Formula; Case; Method; Voronoi atomic spin population ρ [electrons]; Spin-up minus spin-down s occupation in the atom's PAW sphere [electrons]; Spin-up minus spin-down p occupation in the atom's PAW sphere [electrons]; Atomic d spin population ρd (PAW sphere) [electrons]
Si (elemental silicon); C_Si-Cr_i complex, charge 0, spin 2, about Cs symmetry, nucleus: Cr with 1 C at 2.08 Å and 8 Si at 2.39 to 2.95 Å, part of the defect and with the most spin; HSE06 hybrid DFT; 3.698; 0.041; 0.032; 3.446